{"formula": "film of HfO2 on SiO2-covered Si(110)", "case": "O atom (bonded to 2 Si at 1.67 to 1.71 Å with an angle of 121°; 2.6 Å from the defect's centre; 0.9 Å into the amorphous SiO2 from the Si/SiO2 interface at the channel's upper face) at an O vacancy (charge 0; 2.2 Å into the amorphous SiO2 from the SiO2/HfO2 interface nearest the channel's upper face) in a stack", "xc": "HSE06", "remark": "one small model of the interface", "ground-state intrinsic atomic orbital charge q_IAO of O [e]": -0.89}